First-principles data

Formula	Symmetry	Case	Method	Result
TiSnS4	-	sheet	HSE06	VBM depth below vacuum 7.00 eV
(100) Ti₂Cu surface	I4/mmm	7.2 Å film	PBEsol	vacuum work function 3.58 eV